Calculated properties

RPBE predicts that a Si dangling bond (backed by two C and one O) near the interface of SiO2 on 3C-SiC(001) (0.8 Å into the 3C-SiC from interface 1, total charge 0, reaction: Si• + HF → Si-F + H) (remark: one path at one site in one model; the released atom ends up bonded, not free; not checked against measurements) has an energy barrier from the initial state to the transition state of 1.72 eV.